[r²SCAN] tetragonal CaGaGeRh₂ [P4/nmm, tetragonal]: energy of formation = -0.83 eV per atom